{"formula": "pristine Ru(0001)", "case": "reaction Ru(tmm)(CO)3 → Ru(tmm)(CO)2* + CO* (Ru(tmm)(CO)3 = tricarbonyl(trimethylenemethane)ruthenium) at a full inhibitor layer of benzoic acid (bound by PhCOOH → C7H5O2* + ½ H2; 1.9 per nm²), less one molecule per cell,, 1.57 nm² slab cell, gas phase at 10 Pa", "xc": "transition-state theory on rev-vdW-DF2//r2SCAN+rVV10", "remark": "not checked against measurements; from a constrained structure, not a true saddle; the product can fall back, so it assumes a further step that takes 1 s; with estimated vibrations", "log10 of the net rate per site in s⁻¹, ignoring competing reactions (150 °C)": 2.4, "log10 of the net rate per site in s⁻¹, ignoring competing reactions (250 °C)": 2.0, "log10 of the net rate per site in s⁻¹, ignoring competing reactions (350 °C)": 1.7}
{"formula": "clean TiN(100)", "case": "reaction 2 C8H17S* → C16H34S* + S* at a full inhibitor layer of 1-octanethiol (bound by OctSH → C8H17S* + ½ H2; 5.6 per nm²), 1.78 nm² surface unit cell", "xc": "transition-state theory on rev-vdW-DF2//r2SCAN+rVV10", "remark": "r2SCAN+rVV10 missed its lab check on layers' densities and losses; a higher saddle may lie on the way; other bonds change too; the product can fall back, so it assumes a further step that takes 1 s; the products may lie far above their lowest places; with estimated vibrations", "log10 of the net rate per site in s⁻¹, ignoring competing reactions (150 °C)": -9.2, "log10 of the net rate per site in s⁻¹, ignoring competing reactions (250 °C)": -7.4, "log10 of the net rate per site in s⁻¹, ignoring competing reactions (350 °C)": -6.2, "log10 of the net rate per site in s⁻¹, ignoring competing reactions (450 °C)": -5.3}